Task: estimate the PBEsol result for LuCo₂B₂ (Fddd).
Answer: bulk elastic modulus 194 GPa

Task: estimate the DD-RSH-CAM result for CdBe₃S₃Se (Pmm2).
Answer: computed min. direct gap 4.217 eV

Task: estimate the r2SCAN result for LiCdP (P6₃mc).
Answer: me* 0.09 m_0

Task: estimate the HSE12s result for 1T-PdSe₂ (P-3m1) (P = 20 GPa).
Answer: lowest ω_opt(Γ) (< 0 if imaginary) 108.7 cm^-1

Task: estimate the PBEsol result for ZrAuGa (F-43m).
Answer: elastic stiffness coefficient c44 66.39 GPa, Poisson's ratio (Hill) 0.323, aggregate compressional wave velocity VP 4.515 km/s, transverse acoustic velocity vT in polycrystalline form 2.311 km/s and θD from the mean sound velocity 283.7 K

Q: What does HSE06 give for BaIrH₆ (R-3m)?
A: The mean atomic volume is 12 Å3/atom.

Task: estimate the LDA result for Ta₂VN₃ (P-62c) (remark: doubtful: it includes the strain energy of another functional's geometry).
Answer: heat of formation -1.5 eV per atom

Q: What does r2SCAN give for LuScIn₄S₈ (C2/m)?
A: The crystallographic density Dx is 4.639 g/cm3, the average nearest-neighbour interatomic distance is 2.585 angstrom, the length of lattice vector a is 13.56 angstrom, the b is 7.732 angstrom, the c-axis lattice parameter is 7.795 angstrom and the ∠(a, c) of the conventional cell is 125.0 °.

Q: What does DD-r²SCANH give for Na₂TaBiO₆ (R3)?
A: The computed band gap is 3.3 eV.

Q: What does HSE06 give for TiZrTa₂Si₂ (I4mm)?
A: The computed band gap is 0.0 eV.

Q: What does rVV10 give for Bi3S3Te2 (I4/mmm)?
A: The heat of formation is -0.1 eV per atom.

Task: estimate the HSE06 result for CaCu₂P₂ (I4/mmm) (remark: without LO-TO splitting).
Answer: maximum zone-center phonon frequency (no LO-TO splitting) 431 cm^-1

Task: estimate the HSE06 result for Ta₂W₂Mo (I4mm) (+3% strain along the [100] axis, no transverse cell relaxation).
Answer: computed band gap 0.0 eV

Q: What does PBEsol give for CaCo2SiSn (I4mm)?
A: The mean atomic volume is 17 Å3/atom.

Task: estimate the PBEsol result for IrCoNi₂Si₂ (P4mm).
Answer: magnetic moment 0.1 μB/atom

Q: What does PBEsol give for ordered Al₀.₈Ga₀.₂N (R-3m) (remark: without LO-TO splitting)?
A: The maximum zone-center phonon frequency (no LO-TO splitting) is 829 cm^-1.